First-principles data

When as-grown Ge:Ga (Ga concentration 10^18.5 cm⁻³, growth at 700 °C) is calculated with VASP (PBEsol with hybrid band edges), the log10 of the hole concentration in cm⁻³ is 18.50, the log₁₀(solubility/cm⁻³) is 20.49 and the supersaturation Δμ is -0.877 eV. We ran VASP (PBEsol with hybrid band edges) on a crystal of SnSe grown at anion share 0.98 and a temperature of 300 °C, with sodium doping of 10^18.35 per cm³ and found that its log10 of the hole concentration in cm⁻³ is 18.38, its acceptor energy level is 0.00163 eV and its supersaturation Δμ is -0.246 eV. When as-grown diamond (C) with 10^20 cm⁻³ B doping (growth temperature 1700 °C) is calculated with HSE (25% exact exchange, 33% in cubic BN) defect energies in mass action, the log10 of the hole concentration in cm⁻³ is 18.78, the log₁₀(solubility/cm⁻³) is 19.82 and the supersaturation Δμ is 0.134 eV. When a crystal of GaSe grown at anion share 1 and a temperature of 800 °C, with cadmium doping of 10^17.55 per cm³ is calculated with HSE06 defect energies in mass action, the log10 of the hole concentration in cm⁻³ is 16.12 and the log10 of the number of compensating elementary charges per cm³ is 14.85. When aluminum-doped 4H-SiC with a doping concentration of 10^18 cm⁻³, grown at 1600 °C and anion share 1 is calculated with HSE06 defect energies with PBEsol corrections in mass action, the log10 of the hole concentration in cm⁻³ is 17.05 and the supersaturation Δμ is -1.04 eV. When a crystal of GaAs grown at anion share 0.52 and a temperature of 750 °C, with beryllium doping of 10^18.85 per cm³ is calculated with VASP (PBEsol), the log10 of the hole concentration in cm⁻³ is 18.85, the log10 of the number of compensating elementary charges per cm³ is 13.4, the log₁₀(solubility/cm⁻³) is 20.66 and the supersaturation Δμ is -0.811 eV. We ran our DFT code (r2SCAN) on niobium-doped MoS₂ with a dopant concentration of 10^20.5 cm⁻³, annealed at 475 °C after growth at 1100 °C, an anion share of 0.8 and a hydrogen partial pressure of 10^−1.5 bar (remark: hydrogen from H2 or its compound with the anion, whichever gives it the lower chemical potential) and found that its log10 of the hole concentration in cm⁻³ is 20.50, its acceptor energy level is 0.0980 eV, its log₁₀(solubility/cm⁻³) is 20.88 and its supersaturation Δμ is -0.280 eV. We ran VASP (PBEsol with hybrid band edges) on 575 °C-annealed BP with a BAs content of 40% and beryllium doping of 10^18.5 cm⁻³ (growth conditions: 900 °C, anion share 0.4, 10^−3 bar hydrogen) and found that its log10 of the hole concentration in cm⁻³ is 18.27 and its supersaturation Δμ is -0.129 eV. We ran VASP (PBEsol) on as-grown Ge:Al (Al concentration 10^20 cm⁻³, growth at 850 °C) and found that its log10 of the hole concentration in cm⁻³ is 20.00, its acceptor energy level is 0.00692 eV and its supersaturation Δμ is -0.521 eV. When WS2, doped with 10^20.55 cm⁻³ Nb, grown at 1100 °C with anion share 0.8 is calculated with our DFT code (r2SCAN), the log10 of the hole concentration in cm⁻³ is 20.55 and the supersaturation Δμ is -0.242 eV. We ran our DFT code (r2SCAN) on a crystal of SnS grown at anion share 1 and a temperature of 390 °C, with sodium doping of 10^19.11 per cm³ and found that its log10 of the hole concentration in cm⁻³ is 19.78, its acceptor energy level is 0.00141 eV and its supersaturation Δμ is -0.271 eV. When a crystal of BAs grown at anion share 1 and a temperature of 900 °C, with beryllium doping of 10^18 per cm³ is calculated with VASP (PBEsol), the log10 of the hole concentration in cm⁻³ is 17.86, the acceptor energy level is 0.0454 eV, the log₁₀(solubility/cm⁻³) is 19.87 and the supersaturation Δμ is -0.692 eV. We ran VASP (PBEsol) on 4H-SiC, doped with 10^19.95 cm⁻³ Al and 10^19.8 cm⁻³ Ge, grown at 2200 °C with anion share 0.9 and found that its log10 of the hole concentration in cm⁻³ is 19.32 and its supersaturation Δμ is -0.443 eV. When Si, doped with 10^16.1 cm⁻³ In and 10^20 cm⁻³ Sn, grown at 550 °C with 10^0 bar of hydrogen is calculated with VASP (PBEsol with hybrid band edges), the log10 of the hole concentration in cm⁻³ is 16.07, the acceptor energy level is 0.0977 eV and the supersaturation Δμ is 0.445 eV. When MoSe2, doped with 10^18.5 cm⁻³ Nb, grown at 1100 °C with anion share 0.9 and 10^−2.5 bar of hydrogen is calculated with VASP (PBEsol with hybrid band edges), the log10 of the hole concentration in cm⁻³ is 17.67, the log10 of the number of compensating elementary charges per cm³ is 15.25 and the supersaturation Δμ is -1.07 eV. When aluminum-doped 4H-SiC with a doping concentration of 10^17.9 cm⁻³, grown at 2100 °C and anion share 1 is calculated with VASP (PBEsol with hybrid band edges), the log10 of the hole concentration in cm⁻³ is 15.80, the log10 of the number of compensating elementary charges per cm³ is 14.71 and the supersaturation Δμ is -1.69 eV.